DFT results

TaB₂ (space group P6/mmm), O bound to the Ta vacancy, O in 2-fold B coordination
functional: DFT-r2SCAN
remark: not checked against measurements; the real crystal is probably full of vacancies, unlike this ideal one
binding energy E_b between the vacancy and the O interstitial (zero-point vibrations omitted, positive if binding is favourable): 0.92 eV
vacancy trapping energy of interstitial oxygen with zero-point correction (positive when trapping is favorable): 0.93 eV

ZrC (space group Fm-3m), O bound to the C vacancy, O in 6-fold Zr coordination
functional: RPBE on rescaled r2SCAN geometries
remark: not checked against measurements
binding energy E_b between the vacancy and the O interstitial (zero-point vibrations omitted, positive if binding is favourable): 4.12 eV
energy released when the vacancy captures an interstitial O atom (positive if exothermic, with r²SCAN zero-point correction): 4.12 eV